Computed values

[r²SCAN] LuPtAl (Pnma), (100) surface, 10.0 Å film (remark: doubtful): N(E) within ~0.2 eV of E_F = 0.533 states/eV per atom